- BeCN$_2$ (I$\bar{4}$2d), biaxially strained by +0.75% in the (001) plane: mBEEF hole effective mass (harmonic mean over directions) 1.860 m_e, strain-induced change in total energy 0.080 meV per atom, avg. in-plane stress (+ = tension) 0.902 GPa
- Sr$_4$As$_2$ClBr (P$\bar{1}$), under 1.5 GPa pressure: r2SCAN hole effective mass (harmonic mean over directions) 0.360 m_e
- CuPS3 (P42/mnm), at 3 GPa: GAM hole effective mass (harmonic mean over directions) 1.530 m_e
- C$_8$H$_2$Cl$_4$O$_4$ (C2/m), under 6 GPa pressure: r2SCAN+D3(BJ) hole effective mass (harmonic mean over directions) 2.160 m_e
- C4H7BrINS2 (Cc): HSE06 (remark: doubtful) hole effective mass (harmonic mean over directions) 6.601 m_e
- ordered Bi$_2$S$_{1.5}$Te$_{1.5}$ (Cm): rev-vdW-DF2 (remark: doubtful: it relaxed to a cell whose proportions differ from the given one's by over 8%) hole effective mass (harmonic mean over directions) 0.719 m_e
- Zn$_2$HgS$_2$Te (I$\bar{4}$m2): AM05 hole effective mass (harmonic mean over directions) 0.167 m_e
- anatase titanium dioxide (I4$_1$/amd), +2.25% [001]/[100] shear strain: PBEsol hole effective mass (harmonic mean over directions) 1.425 m_e, strain-induced change in total energy 0.836 meV per atom, tangential stress 1.056 GPa; vs experiment: unstrained TiO2 (anatase, I41/amd): hole mass 0.8 m_e